According to DFT (r2SCAN), an In atom (bonded to 5 O; 3.58 Å from the defect) at an O vacancy (charge +2; the missing O was bonded to 1 In, 1 Ga and 1 Zn; nearest metals Zn at 2.3 Å, In at 3.3 Å, Ga at 3.3 Å and In at 3.6 Å) in amorphous InGaZnO4 of low density (4.75 g/cm³) (remark: such values missed their lab check, which had only other elements; a learned potential made the glass) has a QCC C_Q for In-115 of 127 MHz and an asymmetry parameter of the nuclear quadrupole interaction of 0.70.